Computed values

rVV10 predicts that a phosphorus substitutional on sulfur (2-fold site) in monoclinic PdGeS$_2$Se (space group C2/m, No. 12) (1 out of 12) has a substitution energy E$_{sub}$ of 1.5 eV. PET-MAD-S 1.6 (machine-learned potential) predicts that rhombohedral indium gallium fluoride InGaF$_6$ (space group R$\bar{3}$, No. 148) has a shear modulus (VRH average) of 33.66 GPa, a Young's modulus (Voigt–Reuss–Hill average) of 75.55 GPa, an elastic modulus C$_{11}$ of 68.98 GPa, an elastic modulus C$_{12}$ of -11.29 GPa, an elastic modulus C$_{13}$ of 31.12 GPa and an elastic modulus C$_{33}$ of 101.5 GPa.